First-principles data

Compound  System  Functional  Remark  Transition level above valence band of GaN (+1/0) [eV]
nitrogen vacancy (V_N) in the vicinity of the Al2O3/GaN(0001) interface  0.9 Å deep in GaN, interface 2, N-face (000-1) GaN/Al2O3  HISS  one site in one model; the same calculation in HSE06 missed its lab check  3.89